Simulation summary

formula & space group & functional & DOS at the Fermi level [per eV per atom] \\
\hline
Ce2Ni12P7 & P-6 & r²SCAN & 0.66 \\
Hf2IrAu & P4/mmm & r²SCAN & 0.70 \\
orthorhombic Al6MgRh5 & Immm & r²SCAN & 0.30 \\
tetragonal AgGa2Pd3 & P4/mmm & r²SCAN & 0.29 \\
hexagonal BaIn9Pd2 & P6/mmm & r²SCAN & 0.39 \\
hexagonal Co3Th7 & P63mc & r²SCAN & 1.11 \\
tetragonal Ca3Ga2In & P4/mmm & r²SCAN & 0.42 \\
monoclinic Pt2Rh4V & C2/m & r²SCAN & 0.89 \\
orthorhombic InRu2Sc8 & Imm2 & r²SCAN & 0.71 \\
monoclinic C3Ge3Sc2W4 & C2/c & r²SCAN & 0.43 \\
tetragonal AgNi4Zn5 & P4/mmm & r²SCAN & 0.32 \\
Na3TlCe2Se6 & C2/m & r²SCAN+rVV10 & 1.00 \\
cubic PdRhSnZn & F-43m & r²SCAN & 0.51 \\
hexagonal KPt5 & P6/mmm & r²SCAN & 0.79 \\
MnFe6Co2 & C2/m & r²SCAN & 0.63 \\
rhombohedral AuNa2Zn3 & R-3m & r²SCAN & 0.45 \\
Au2Ga2Bi & I4/mmm & r²SCAN & 0.37 \\
orthorhombic Mo5NiV6 & Immm & r²SCAN & 0.57 \\
Sc2Ta4Sn3C3 & C2/c & r²SCAN & 0.41 \\
orthorhombic BiSn3Ta12 & Pmmm & r²SCAN & 0.97 \\
Sn5TeS4 & C2/m & r²SCAN+rVV10 & 0.003 \\
triclinic Ca7Mn8O21Sr & P1 & r²SCAN+U & 0.099 \\
MgPt9Al2 & P4/mmm & r²SCAN & 0.73 \\
orthorhombic AgLa2Mg4Ru & Amm2 & r²SCAN & 0.71 \\